{"formula": "Be1 Hg1 N4 Si2", "sg": "C222, orthorhombic", "xc": "DFT (LDA)", "DOS near EF (about ±0.2 eV) [states/eV per atom]": 0.192}
{"formula": "Au1 Ta4", "sg": "Fmmm, orthorhombic", "case": "+1.6% biaxial (001) strain at constant perpendicular cell length", "xc": "optB88-vdW", "DOS near EF (about ±0.2 eV) [states/eV per atom]": 0.973}
{"formula": "Rh1 Ta1", "sg": "P4/nmm, tetragonal", "xc": "PBEsol+SOC", "DOS near EF (about ±0.2 eV) [states/eV per atom]": 0.901}
{"formula": "Ga2 In2 Se1 Te3", "sg": "R3m, rhombohedral", "case": "under biaxial strain of -3.6% in the (0001) plane", "xc": "N12", "remark": "doubtful", "DOS near EF (about ±0.2 eV) [states/eV per atom]": 0.347}
{"formula": "Cr7Si", "sg": "Pm-3", "xc": "hybrid DFT (HSE06)", "DOS near EF (about ±0.2 eV) [states/eV per atom]": 0.441}
{"formula": "Ag4 Ba2 Ge3 In1", "sg": "P-4m2, tetragonal", "xc": "DFT-PBEsol", "DOS near EF (about ±0.2 eV) [states/eV per atom]": 0.479, "Hill-averaged shear modulus GH [GPa]": 27.81, "Young's modulus (Voigt–Reuss–Hill average) [GPa]": 72.89, "elastic constant C11 [GPa]": 103.7, "elastic constant C12 [GPa]": 29.79, "elastic constant C13 [GPa]": 54.57}
{"formula": "FePdPtAu5", "sg": "Pmm2", "xc": "DFT-PBEsol", "remark": "not the ground state", "DOS near EF (about ±0.2 eV) [states/eV per atom]": 0.834, "spin polarisation near the Fermi level [%]": -57.97, "Hill-averaged shear modulus GH [GPa]": 30.03, "Young's modulus (Voigt–Reuss–Hill average) [GPa]": 85.55, "maximum local spin moment [μ_B]": 3.198, "ν_VRH": 0.424}
{"formula": "Ga3 Ti1", "sg": "Pm-3m, cubic", "case": "constrained to the TiAl3 lattice", "xc": "hybrid DFT (HSE06)", "DOS near EF (about ±0.2 eV) [states/eV per atom]": 0.488, "average band velocity magnitude at EF [10⁵ m/s]": 6.160}
{"formula": "Ag1 Ni1 Ti4", "sg": "P4/mmm, tetragonal", "case": "under biaxial strain of -2% in the (110) plane", "xc": "DFT (r2SCAN)", "DOS near EF (about ±0.2 eV) [states/eV per atom]": 0.614, "energy relative to the unstrained structure [meV per atom]": 6.617, "average in-plane stress (σxx + σyy)/2 (tensile > 0) [GPa]": -3.683}
{"formula": "Co1 Cu4 Nb1", "sg": "F-43m, cubic", "case": "under biaxial strain of -3% in the (001) plane", "xc": "DFT (LDA)", "remark": "doubtful: the average over energy may be far from the value at the Fermi level itself, and can even change the other way", "DOS near EF (about ±0.2 eV) [states/eV per atom]": 0.401}
{"formula": "Au1 Hf4 Ni3", "sg": "Pm, monoclinic", "xc": "DFT-PBEsol", "DOS near EF (about ±0.2 eV) [states/eV per atom]": 0.678}
{"formula": "Cr1 N1 Ru2 Zn1", "sg": "P4/mmm, tetragonal", "xc": "hybrid DFT (HSE06)", "DOS near EF (about ±0.2 eV) [states/eV per atom]": 0.152, "spin polarisation near the Fermi level [%]": 39.03, "maximum local spin moment [μ_B]": 3.161}
{"formula": "Ge1 Hf1 Si1 Ti1", "sg": "P2_1/m, monoclinic", "case": "under biaxial strain of +0.8% in the (001) plane", "xc": "DFT-PBEsol", "DOS near EF (about ±0.2 eV) [states/eV per atom]": 0.373, "energy relative to the unstrained structure [meV per atom]": 1.563, "average in-plane stress (σxx + σyy)/2 (tensile > 0) [GPa]": 1.970}
{"formula": "Nb8 Re1", "sg": "I4/mmm, tetragonal", "case": "pressure: 4 GPa", "xc": "DFT-PBEsol", "DOS near EF (about ±0.2 eV) [states/eV per atom]": 1.060}
{"formula": "1T-silicon ditelluride", "sg": "P-3m1, trigonal", "case": "uniaxial [1-100] strain of +2.4%, laterally clamped", "xc": "r2SCAN+D3(BJ)", "DOS near EF (about ±0.2 eV) [states/eV per atom]": 0.413, "average band velocity magnitude at EF [10⁵ m/s]": 4.636, "energy relative to the unstrained structure [meV per atom]": 4.268, "σ (uniaxial, tension positive) [GPa]": 1.999}
{"formula": "As2 C2 Nb1 Zr5", "sg": "Amm2, orthorhombic", "case": "constrained to the Ti5NbC2As2 lattice", "xc": "TM", "remark": "doubtful", "DOS near EF (about ±0.2 eV) [states/eV per atom]": 0.314}
{"formula": "Mg4Pt2GaPb", "sg": "P-6m2", "xc": "DFT (LDA)", "DOS near EF (about ±0.2 eV) [states/eV per atom]": 0.208}
{"formula": "Li8 Sn1", "sg": "I4/mmm, tetragonal", "xc": "DFT-PBEsol", "DOS near EF (about ±0.2 eV) [states/eV per atom]": 0.374, "elastic constant C11 [GPa]": 40.89, "elastic constant C12 [GPa]": 1.77, "elastic constant C13 [GPa]": 9.45, "elastic constant C33 [GPa]": 48.05, "elastic constant C44 [GPa]": 12.62}
{"formula": "Ag1 Cu5 P1", "sg": "P4/mmm, tetragonal", "case": "under biaxial strain of +2.4% in the (100) plane", "xc": "AM05", "DOS near EF (about ±0.2 eV) [states/eV per atom]": 0.355}
{"formula": "FeB4", "sg": "Pnnm", "case": "+2% uniaxial strain along [010]", "xc": "DFT-PBEsol", "DOS near EF (about ±0.2 eV) [states/eV per atom]": 0.349, "energy relative to the unstrained structure [meV per atom]": 5.422, "σ (uniaxial, tension positive) [GPa]": 12.43}
{"formula": "InBi (indium bismuthide)", "sg": "P4/mmm, tetragonal", "case": "pressure: 1 GPa", "xc": "hybrid DFT (HSE06)", "DOS near EF (about ±0.2 eV) [states/eV per atom]": 0.489}
{"formula": "MnS2 (manganese disulfide)", "sg": "P-3m1, trigonal", "case": "+3.6% biaxial (0001) strain at constant perpendicular cell length", "experiment": "unstrained MnS2 (pyrite, Pa-3): ordered moment = 5 μB (for Mn)", "xc": "DFT (LDA)", "DOS near EF (about ±0.2 eV) [states/eV per atom]": 0.676, "average band velocity magnitude at EF [10⁵ m/s]": 2.585, "spin polarisation near the Fermi level [%]": -52.42, "maximum local spin moment [μ_B]": 2.504, "magnetocrystalline anisotropy energy (positive for an easy axis) [meV per atom]": -0.056, "MCA energy density (+ easy axis, − easy plane) [MJ/m³]": -0.559}
{"formula": "HfTi2P4", "sg": "Immm", "xc": "DFT-PBEsol", "DOS near EF (about ±0.2 eV) [states/eV per atom]": 0.458}
{"formula": "Cu5 Sn1", "sg": "R32, rhombohedral", "case": "[1-100], [0001] shear strain component = +2.25%", "xc": "optB88-vdW", "DOS near EF (about ±0.2 eV) [states/eV per atom]": 0.279}
{"formula": "Mo2 Ta3 W3", "sg": "Immm, orthorhombic", "case": "-1.2% strain applied along the [001] axis", "xc": "DFT-PBEsol", "DOS near EF (about ±0.2 eV) [states/eV per atom]": 0.468, "energy relative to the unstrained structure [meV per atom]": 2.196, "σ (uniaxial, tension positive) [GPa]": -3.618}
{"formula": "Co1 Hf2 Si2", "sg": "C2/m, monoclinic", "case": "under biaxial strain of -1.5% in the (001) plane", "xc": "DFT (r2SCAN)", "DOS near EF (about ±0.2 eV) [states/eV per atom]": 0.578, "average in-plane stress (σxx + σyy)/2 (tensile > 0) [GPa]": -5.862}
{"formula": "YIrGe2", "sg": "Cmcm", "case": "at 6 GPa", "xc": "DFT (r2SCAN)", "DOS near EF (about ±0.2 eV) [states/eV per atom]": 0.383}
{"formula": "FeAuSb4", "sg": "P2/m", "xc": "DFT (r2SCAN)", "DOS near EF (about ±0.2 eV) [states/eV per atom]": 0.440}
{"formula": "Te4 Ti5", "sg": "I4/m, tetragonal", "case": "uniaxial [110] strain of -3%, laterally clamped", "xc": "DFT-PBEsol", "DOS near EF (about ±0.2 eV) [states/eV per atom]": 0.699, "energy relative to the unstrained structure [meV per atom]": 9.383, "σ (uniaxial, tension positive) [GPa]": -4.823}
{"formula": "Cu5 Ir1", "sg": "Amm2, orthorhombic", "xc": "DFT-PBEsol", "remark": "doubtful", "DOS near EF (about ±0.2 eV) [states/eV per atom]": 0.564}
{"formula": "Al2 Ge1 Mn1", "sg": "P6_3/mmc, hexagonal", "xc": "r2SCAN-L", "DOS near EF (about ±0.2 eV) [states/eV per atom]": 0.472}
{"formula": "Bi1 In2 N1", "sg": "P3m1, trigonal", "xc": "DFT (LDA)", "DOS near EF (about ±0.2 eV) [states/eV per atom]": 0.380}